DFT-r2SCAN predicts that an O atom (bonded to 1 In and 2 Ga; 3.59 Å from the defect) at interstitial H (charge -1; as a hydroxyl; nearest metals In at 2.4 Å, Zn at 2.5 Å, Ga at 2.6 Å, Zn at 2.9 Å and In at 3.0 Å) in amorphous InGaZnO4 (remark: such values missed their lab check; a learned potential made the glass; the structure isn't a minimum in HSE06; it may ionize in a larger cell; metals trap two of the electrons, and in HSE06 such forms are almost never as stable as charge +1) has a quadrupole coupling C_Q of ¹⁷O of 4.74 MHz and a field-gradient asymmetry η of 0.69.